When hexagonal VNbN2 [P-6] is calculated with LDA (VWN), the D(E) averaged from about 0.4 eV below to about 0.4 eV above E_F is 0.211 states/eV per atom. We ran r²SCAN+D3(BJ) on SbP [P-3m1] and found that its D(E) averaged from about 0.4 eV below to about 0.4 eV above E_F is 0.150 states/eV per atom and its largest normal-mode wavenumber at the simulation cell's Brillouin-zone center is 358.1 cm-1. When tetragonal CoFeNb10 [I4/mmm] is calculated with r²SCAN, the D(E) averaged from about 0.4 eV below to about 0.4 eV above E_F is 1.017 states/eV per atom, the spin polarisation near the Fermi level is 10.75 %, the largest normal-mode wavenumber at the simulation cell's Brillouin-zone center is 237.7 cm-1, the maximum atom-resolved spin moment is 2.119 μB and the E_mix (ref. Nb5Fe and Nb5Co, both P4/mmm) is -23.09 meV/atom. When monoclinic Au9Pt2Ni [C2/m] (biaxially strained by -1.5% in the (001) plane) is calculated with HSE, the D(E) averaged from about 0.4 eV below to about 0.4 eV above E_F is 0.346 states/eV per atom, the E(ε) − E(0) is 5.462 meV/atom and the mean biaxial stress (tension positive) is -3.744 GPa.